TiTaS2 in Imm2, (100) surface, 4.9 Å film
functional: DFT-PBE
work function: 3.96 eV

platinum palladium germanide PtPdGe$_{2}$ in Pmn2$_{1}$, (100) face, 3.7 Å thick film
functional: DFT (r2SCAN)
work function: 5.03 eV

fluorite-type CoSi2 in Fm-3m, (111) surface, 9.2 Å film
functional: DFT (LDA)
work function: 5.30 eV
expt.: CoSi2 (Fm-3m): work function = 4.62 eV (polycrystal)

(10$\bar{1}$0)-oriented δ′-NbN surface in P6$_{3}$/mmc, 5.1 Å thick film
functional: DFT (r2SCAN)
work function: 3.62 eV
expt.: NbN (phase not stated): work function = 3.92 eV

(001)-oriented Pt2Mo-type VNi$_{2}$ surface in Immm, 7.5 Å thick film
functional: DFT-PBE
work function: 4.51 eV

rhombohedral ZnIn2S4 in R3m, sheet, 1 layer
functional: r2SCAN+D3(BJ)
remark: doubtful
work function: 4.05 eV

(110)-oriented intermetallic PtAgCuZn surface in Pmm2, 4.5 Å thick film
functional: DFT (r2SCAN)
remark: doubtful: the k-mesh, or the interpolation on it, may be too coarse
work function: 4.82 eV

IrIn2 in Fddd, (010) surface, 10.0 Å film
functional: DFT-PBEsol
work function: 4.36 eV

(100)-oriented CoNiGeSi surface in P2$_{1}$, 9.0 Å thick film
functional: DFT-PBEsol
work function: 4.79 eV

ordered Zr$_{0.5}$Ti$_{0.5}$Se$_{2}$ in P2/m, two-dimensional structure, 2L
functional: DFT (LDA)
work function: 5.63 eV

(100)-oriented intermetallic RuPb$_{2}$ surface in P4$_{2}$/mnm, 16.8 Å thick film
functional: PW91
work function: 3.95 eV

CoAuAl3 in P3m1, (11-20) surface, 8.2 Å film
functional: DFT-PBE
work function: 4.63 eV

HfSeTe in P3m1, two-dimensional structure, 3L
functional: PBE+D3(BJ)
remark: doubtful
work function: 4.86 eV

(001)-oriented anti-rutile Ti$_{2}$N surface, 6.1 Å thick film
functional: DFT (r2SCAN)
work function: 3.10 eV

hafnium niobium oxide (HfNbO₄) in Pmmn, No. 59, (010)-oriented surface, 3.6 Å film
functional: DFT-PBE
work function: 3.43 eV

Ag2In3 in P-3m1, (10-10) surface, 12.2 Å film
functional: vdW-DF-cx
work function: 4.01 eV

Ru2PtNi in Cm, (010) surface, 5.3 Å film
functional: DFT (LDA)
work function: 5.14 eV

VSnO4 in Cmmm, (100) surface, 9.7 Å film
functional: DFT-PBEsol
work function: 6.73 eV

Ir2GeSi in P21, (100) surface, 9.7 Å film
functional: DFT-PBE
work function: 4.63 eV

tungsten molybdenum silicide W$_{2}$MoSi$_{6}$ in Immm, (001) face, 4.8 Å thick film
functional: DFT (r2SCAN)
work function: 5.08 eV

(10$\bar{1}$0)-oriented intermetallic Ti$_{2}$NbAl$_{3}$ surface in P$\bar{3}$m1, 15.6 Å thick film
functional: DFT (LDA)
work function: 4.22 eV

Ru2Al3, (001) film, about 14 Å thick
functional: DFT-PBEsol
work function: 3.33 eV

gadolinium palladium phosphide GdPd$_{2}$P$_{2}$ in I4/mmm, (100) face, 4.1 Å thick film
functional: DFT-PBE
work function: 3.96 eV

CuNiAl in I4mm, (100) surface, 7.4 Å film
functional: DFT-PBEsol
work function: 4.44 eV

(10$\bar{1}$0)-oriented intermetallic Li$_{5}$Al$_{4}$ surface in P$\bar{3}$m1, 15.4 Å thick film
functional: DFT-PBEsol
work function: 3.42 eV

intermetallic CoFe, (010)-oriented film, thickness ≈ 12 Å, indexed as {110} in the underlying cubic cell, Mn substituted for the outermost Fe
functional: DFT-PBEsol
work function: 4.88 eV

FeCo2 in I4/mmm, (001) surface, 15.9 Å film
functional: DFT-PBEsol
work function: 4.72 eV

niobium phosphide NbP in I4$_{1}$md, (110) face, 5.9 Å thick film
functional: DFT-PBE
work function: 3.89 eV

manganese bismuth arsenide Mn$_{2}$BiAs in P$\bar{6}$m2, (11$\bar{2}$0) face, 5.7 Å thick film
functional: WC
work function: 4.22 eV

titanium vanadium aluminum carbide TiV$_{3}$Al$_{2}$C$_{2}$ in P3m1, (11$\bar{2}$0) face, 4.4 Å thick film
functional: DFT (r2SCAN)
work function: 3.93 eV

Co2CSe in Pmn21, (100) surface, 8.3 Å film
functional: PW91
work function: 5.20 eV

PdZn in R-3m, (11-20) surface, 5.7 Å film
functional: DFT-PBE
work function: 4.59 eV